Simulation summary

| formula | symmetry | functional | remark | E_mix (ref. SrZnBiF and SrZnAsF, both P4/nmm) [meV per atom] |
|---|---|---|---|---|
| tetragonal Sr₄Zn₄Bi₃AsF₄ | I4mm, no. 107 | HISS | doubtful: it includes the strain energy of another functional's geometry | 11.32 |